Simulation summary

We ran HSE06 on V_O near the SiO2/4H-SiC interface, polar (0001) and (000-1) faces (5.3 Å into amorphous SiO2 from interface 2 (C face, (000-1), of 4H-SiC), site bonded to 2 Si) (remark: one site in one model; a metastable level; this method missed its lab check) and found that its E(+2/+1) − EV in terms of the 4H-SiC valence band edge is 1.11 eV, its (+2/+1) level below EC of 4H-SiC is 2.02 eV, its +2/+1 trap level above the valence band edge of amorphous SiO2 is 3.27 eV and its depth of the (+2/+1) defect level below the conduction band edge of amorphous SiO2 is 4.21 eV.